Calculated properties

When HfO2 (Pca2₁) ((111) film, biaxial in-plane strain of -1%) is calculated with HSE06 on r2SCAN+rVV10 geometries (remark: not checked against measurements), the calculated band gap is 6.15 eV. We ran HSE06 on r2SCAN+rVV10 geometries on aluminum-doped Hf0.5Zr0.5O2 in the polar Pca2_1 phase, Al on 6.25% of cation sites with compensating V_O on 1.56% of O sites (coherent with the (001) plane of the polar phase at 0% biaxial strain, in its own most stable orientation, one SQS supercell (Hf15Zr15Al2O63)) (remark: not checked against measurements) and found that its calculated band gap (counting any defect levels) is 5.17 eV. When ZrO2:Ge (3.12 cat%) in the monoclinic P21/c phase (fully relaxed Zr31GeO64 supercell, one special quasi-random structure) is calculated with DFT-HSE06 (remark: not checked against measurements), the calculated band gap (counting any defect levels) is 5.25 eV. When (Ca, Ta)-codoped w-GaN with Ca on 16.7% and Ta on 8.33% of cation sites (zero external stress, single Ga36Ca8Ta4N48 SQS cell, lowest-lying free (unconstrained) switching path found, 48-f.u. cell) is calculated with HSE06 on r2SCAN+rVV10 geometries, the calculated band gap (at the transition state) is 2.45 eV. When (Sr, Ge)-codoped w-AlN with Sr on 12.5% and Ge on 12.5% of cation sites (fully relaxed Al36Sr6Ge6N48 supercell, one special quasi-random structure) is calculated with DFT-HSE06 (remark: this method missed its lab check), the calculated band gap (counting any defect levels) is 2.60 eV. When layered hexagonal phase of AlN with a scandium cation fraction of 41.7%, constrained to stay flat (fully relaxed Al28Sc20N48 supercell, one special quasi-random structure) is calculated with HSE06 on r2SCAN+rVV10 geometries (remark: this method missed its lab check), the calculated band gap (counting any defect levels) is 2.49 eV. We ran DFT-HSE06 on tetragonal P42/nmc ZrO2 containing 6.25 La atoms per 100 cation sites and 1.56 compensating vacancies per 100 O sites (dopants successively filling adjacent cation sheets normal to the polar phase's [010] direction) (unstrained Zr30La2O63 supercell) (remark: not checked against measurements; the tetragonal cell is distorted, and is tetragonal only on average) and found that its calculated band gap (counting any defect levels) is 5.54 eV. We ran HSE06 on r2SCAN+rVV10 geometries on Hf0.5Zr0.5O2:Ce (6.25 cat%) in the monoclinic P21/c phase (coherent with the (001) plane of the polar phase at -2% biaxial strain, in its own most stable orientation, one SQS supercell (Hf15Zr15Ce2O64)) (remark: not checked against measurements) and found that its calculated band gap (counting any defect levels) is 4.32 eV. When layered hexagonal (held flat) Al0.75Sc0.25N with Hf on 18.8% of the cation sites and compensating vacancies on 6.25% of the cation sites (stress-free, one quasi-random Al24Sc12Hf9N48 cell) is calculated with r2SCAN+rVV10 (remark: the same calculation in HSE06 missed its lab check), the calculated band gap (counting any defect levels) is 1.92 eV. We ran HSE06 on r2SCAN+rVV10 geometries on Ca-substituted perovskite SrTiO3 (2 Ca on Sr sites per 8 formula units) (one quasi-random cell, stress-free, space group Pmm2) (remark: not checked against measurements) and found that its calculated band gap is 3.62 eV. When t-Hf0.5Zr0.5O2 (space group P42/nmc) with 6.25% Al on cation sites, 1.56% compensating V_O and 3.12% uncompensated V_O, each per O site (fully relaxed Hf15Zr15Al2O61 supercell, one special quasi-random structure) is calculated with r2SCAN+rVV10 (remark: not checked against measurements), the calculated band gap (counting any defect levels) is 1.38 eV. When Hf0.5Zr0.5O2 (Pca2₁) (coherent with the (001) plane of the polar phase at +1% biaxial strain, in its own most stable orientation, one SQS supercell (Hf16Zr16O64)) is calculated with HSE06 on r2SCAN+rVV10 geometries (remark: not checked against measurements), the calculated band gap is 5.69 eV. We ran DD-PBE0 on r2SCAN+rVV10 geometries on a (110) MgO/BeO superlattice in the rock-salt structure (alternating 2 and 2 cation planes, zero stress, space group P1) (remark: not checked against measurements; the rock-salt cell is probably only metastable) and found that its calculated band gap is 8.03 eV. When wurtzite Al0.83Sc0.17N containing 16.7 at.% gallium relative to total cations (fully relaxed Al32Sc8Ga8N48 supercell, one special quasi-random structure) is calculated with DFT-HSE06 (remark: this method missed its lab check), the calculated band gap (counting any defect levels) is 4.90 eV. We ran HSE06 on r2SCAN+rVV10 geometries on Si-substituted anatase TiO2 (1 Si on Ti sites per 8 formula units) ((001)-oriented film under +2% biaxial strain, space group P-42m) (remark: not checked against measurements) and found that its calculated band gap is 3.24 eV. We ran DFT-PBEsol on the layered Ruddlesden-Popper perovskite Sr2TiO4 ((001) film coherently strained to SrVO3, space group I4/mmm) (remark: not checked against measurements) and found that its calculated band gap is 2.10 eV.